Calculated properties

optB86b-vdW gives Pt7Ni (space group Fm-3m) a net magnetization of 0.2 μB/atom.
r²SCAN predicts that F6 In1 Mn1 V1 (space group P312, #149) (ε_[11-20] = -1.2%, uniaxial) has a net magnetization of 0.8 μB/atom.
BEEF-vdW predicts that Co2 Ga2 Ir1 Mn2 Pd1 (space group P-4m2, #115) (biaxially strained by -1.2% in the (001) plane) has a net magnetization of 1.1 μB/atom.
DFT-LDA predicts that As2 Np1 (space group Cmce, #64) has a net magnetization of 1.2 μB/atom.
r²SCAN predicts that In3 Mn2 Ni1 (space group P4/mmm, #123) (biaxially strained by +1% in the (110) plane) has a net magnetization of 1.1 μB/atom.
r²SCAN gives Cu1 La2 N3 (space group Immm, #71) (biaxially strained by +2.4% in the (100) plane) a net magnetization of 0.1 μB/atom.
r²SCAN predicts that Ni7 Sn1 (space group P-6m2, #187) has a net magnetization of 0.4 μB/atom.
HSE06+D3 gives C4H12Br4FeP (space group F-43m) (+1% biaxial strain in the (001) plane) a net magnetization of 0.2 μB/atom.